First-principles data

When a neutral Mg vacancy (site 1 of 3) in Mg9In4 (space group I4/m) (39-atom cell) is calculated with DFT-HSE06, the density of states N(E) averaged over approximately EF ± 0.4 eV is 0.349 states/eV per atom. When a neutral Pt vacancy in HfPtNiZn (space group F-43m) (32-atom cell) is calculated with DFT-r2SCAN, the density of states N(E) averaged over approximately EF ± 0.4 eV is 0.559 states/eV per atom. We ran BEEF-vdW on Sn_In (site 3 of 5) in In5N3P2 (space group Cm) (1 of 15 replaced) and found that its density of states N(E) averaged over approximately EF ± 0.4 eV is 0.079 states/eV per atom. We ran r2SCAN+D3(BJ) on P_As (3-fold site) in As4Te3 (space group R-3m) (1 of 16 replaced) (remark: doubtful) and found that its density of states N(E) averaged over approximately EF ± 0.4 eV is 0.228 states/eV per atom. We ran N12 on Ag2IrZn5 (space group C2/m) and found that its density of states N(E) averaged over approximately EF ± 0.4 eV is 0.298 states/eV per atom. We ran DFT-HSE06 on YCu2Ga2 (space group P4/nmm) and found that its density of states N(E) averaged over approximately EF ± 0.4 eV is 0.384 states/eV per atom. We ran DFT-HSE06 on Ag_Pd× in AgPdZr (space group P63/mmc) (supercell of 36 atoms) and found that its density of states N(E) averaged over approximately EF ± 0.4 eV is 0.593 states/eV per atom. When Ge_Ti in HfN4Ti2Zr (space group P4/mmm) (1 of 8 replaced) is calculated with vdW-DF-C09, the density of states N(E) averaged over approximately EF ± 0.4 eV is 0.396 states/eV per atom. When GaRh2Sc4 (space group R-3m) is calculated with HISS, the density of states N(E) averaged over approximately EF ± 0.4 eV is 0.371 states/eV per atom. When Sn_Hf× in HfPdSn (space group P63mc) (supercell of 36 atoms) is calculated with DFT-HSE06, the density of states N(E) averaged over approximately EF ± 0.4 eV is 0.197 states/eV per atom. We ran DFT-PBEsol on W_Nb in NbO (space group Pm-3m) (4.17% W-doped) and found that its density of states N(E) averaged over approximately EF ± 0.4 eV is 0.440 states/eV per atom. We ran DFT-HSE06 on NiAs-type PdTe and found that its density of states N(E) averaged over approximately EF ± 0.4 eV is 0.400 states/eV per atom. We ran r2SCAN+SOC on N_i× in Pt9SbSn2 (space group P4/mmm) (supercell of 24 atoms) and found that its density of states N(E) averaged over approximately EF ± 0.4 eV is 0.409 states/eV per atom. We ran DFT (LDA) on Ba2O9Ta5 (space group P4/mmm) and found that its density of states N(E) averaged over approximately EF ± 0.4 eV is 0.158 states/eV per atom. We ran DFT (LDA) on Zn_Nb in WC-type NNb (5.56% Zn-doped) and found that its density of states N(E) averaged over approximately EF ± 0.4 eV is 0.237 states/eV per atom. We ran DFT-HSE06 on BW (space group C2/c) and found that its density of states N(E) averaged over approximately EF ± 0.4 eV is 0.302 states/eV per atom.